With r2SCAN on r2SCAN+rVV10 geometries, we obtain for a free-standing (111) film of 8 cation layers cut from cubic P-43m HfO2 (bare, held to its symmetry) (remark: not checked against measurements; keeps its phase only while its symmetry is held) an E_surf (mean of both faces) of 1.2 J/m2, an E − E(bulk monoclinic P21/c) of 390.2 meV per cation and an absolute electrostatic potential energy difference between the vacuum regions on either side of the slab of 0.04 eV.